Computed values

GaAlSe2 (I4/mcm, No. 140), +1.5% biaxial strain in the (001) plane
functional: r2SCAN
energy relative to the unstrained cell: 1.704 meV/atom
mean in-plane stress, positive in tension: 0.878 GPa

L12 Fe3Ga, -1.5% uniaxial strain along [111]
functional: HISS
calculated band gap: 0.0 eV

In2NP (P3m1)
functional: PBEsol
formation energy: 0.0 eV/atom

CuAlS2 (R-3m, No. 166)
functional: PBEsol
formation energy: -0.7 eV/atom

In2Ga2S3Se (R3m, No. 160)
functional: HSE06+D3(BJ)
calculated band gap: 1.8 eV

CrRuFeGa (F-43m)
functional: SCAN
formation energy: 0.0 eV/atom

C7H9N (Fdd2, No. 43), at 1.5 GPa
functional: SCC-DFTB+LJ (tight binding)
calculated band gap: 4.3 eV

NpOs2Si2 (I4/mmm, No. 139)
functional: r2SCAN
density of states within about 0.2 eV of the Fermi level: 0.540 states/eV per atom
spin polarisation near the Fermi level: 13.80 %
largest spin moment on one atom: 3.574 μB